Computed values

| compound | symmetry | theory | average distance from the S site to its 3 nearest neighbors [angstrom] |
|---|---|---|---|
| monoclinic HfPdS4 | P2/m | r2SCAN+rVV10 | 2.479 |
| MnGaS2I | P2/m | r²SCAN | 2.386 |